Simulation summary

Q: What does GAM give for hexagonal ZrCu<sub>3</sub>(0001) [P6<sub>3</sub>/mmc] (8.4 Å thick film)?
A: The theoretical E<sub>g</sub> is 0.00 eV.

Q: What does PBEsol give for a (100) film of TaCoNi2 (about 7 Å thick)?
A: The theoretical E<sub>g</sub> is 0.00 eV.

Q: What does HSE06 give for the (110) surface of Ba2EuReO6 [Fm-3m] (6.0 Å film) (remark: not the ground state; doubtful)?
A: The theoretical E<sub>g</sub> is 1.21 eV.

Q: What does r²SCAN give for tetragonal Sc<sub>2</sub>SbTe [P4/mmm]?
A: The theoretical E<sub>g</sub> is 0.00 eV.

Task: estimate the GW (G0W0@HSE06) result for Sb2Se2Te [Cm].
Answer: theoretical E<sub>g</sub> 0.67 eV

Task: estimate the PBEsol result for tetragonal Ir<sub>4</sub>Al(100) [I4/m] (9.0 Å thick film).
Answer: theoretical E<sub>g</sub> 0.00 eV

Q: What does r²SCAN give for monoclinic ordered Cd<sub>0.5</sub>Zn<sub>0.5</sub>Se<sub>0.5</sub>Te<sub>0.5</sub> [Cc]?
A: The theoretical E<sub>g</sub> is 1.29 eV.

Task: estimate the HSE06 result for monoclinic CaZnP [C2/m].
Answer: theoretical E<sub>g</sub> 1.25 eV

Q: What does HISS give for the (100) surface of EuCuGa3 [I4mm] (8.4 Å film) (remark: not the ground state)?
A: The theoretical E<sub>g</sub> is 0.00 eV.

Task: estimate the HISS result for tetragonal Pt<sub>4</sub>Pd<sub>4</sub>Bi(110) [I4/mmm] (12.0 Å thick film).
Answer: theoretical E<sub>g</sub> 0.00 eV

Task: estimate the HSE12s result for a sheet of monoclinic Hf<sub>2</sub>PtSe<sub>3</sub>Te<sub>3</sub> [Cm] (2-layer slab) (remark: doubtful: the cells may differ in a second way, such as a distortion that only some of them made, so their differences needn't come from the stated change).
Answer: theoretical E<sub>g</sub> 0.77 eV

Q: What does PBEsol give for orthorhombic ScCuB(100) [Cmcm] (5.1 Å thick film)?
A: The theoretical E<sub>g</sub> is 0.00 eV.

Q: What does HSE06 give for a (101) film of BaMgAu (about 12 Å thick, orientation given in the ordered crystal's axes, with germanium in place of the outermost gold)?
A: The theoretical E<sub>g</sub> is 0.00 eV.

Task: estimate the HSE06 result for hexagonal Os<sub>2</sub>B<sub>3</sub> [P6<sub>3</sub>/mmc].
Answer: theoretical E<sub>g</sub> 0.00 eV

Task: estimate the PBEsol result for tetragonal Zr<sub>3</sub>Pd<sub>2</sub>Al [P4/mmm].
Answer: theoretical E<sub>g</sub> 0.00 eV

Task: estimate the HSE06 result for trigonal Ge<sub>2</sub>Si(10-10) [P-3m1] (10.3 Å thick hydrogen-passivated film).
Answer: theoretical E<sub>g</sub> 1.67 eV

Task: estimate the HSE06 result for tetragonal GdPt<sub>2</sub>Ge<sub>2</sub>(100) [P4/nmm] (6.4 Å thick film).
Answer: theoretical E<sub>g</sub> 0.00 eV

Task: estimate the HSE06 result for rhombohedral BaHfP<sub>2</sub> [R-3m].
Answer: theoretical E<sub>g</sub> 0.00 eV

Task: estimate the r²SCAN result for the (101) surface of ScNi2Cu4 [I4/mmm] (7.4 Å film).
Answer: theoretical E<sub>g</sub> 0.00 eV

Task: estimate the HSE06 result for a (100) film of RhCo<sub>2</sub>Pt (thickness ~7 Å, Ni replacing the outermost Co atoms).
Answer: theoretical E<sub>g</sub> 0.00 eV

Task: estimate the HSE06 result for the (110) surface of Lu2Ge2O7 [C2/m] (16.1 Å film).
Answer: theoretical E<sub>g</sub> 5.31 eV

Q: What does HSE06 give for orthorhombic Ga<sub>3</sub>NPSb [Imm2]?
A: The theoretical E<sub>g</sub> is 0.00 eV.

Q: What does HSE06 give for the (11-20) surface of InAl2PSb2 [P3m1] (6.4 Å film)?
A: The theoretical E<sub>g</sub> is 0.79 eV.

Task: estimate the HSE06 result for hexagonal BaMg<sub>6</sub>Zn<sub>4</sub> [P-6m2].
Answer: theoretical E<sub>g</sub> 0.00 eV